Simulation summary

MnCoPtAl (P4/nmm); DFT-r2SCAN; bulk modulus 192 GPa
Hf5AuB8Bi (P3m1); DFT-r2SCAN; bulk modulus 168 GPa
Cs3Ta2As4O12Cl (No. 2); DFT-r2SCAN; bulk modulus 22 GPa
K2S (No. 38); r2SCAN+rVV10; bulk modulus 23 GPa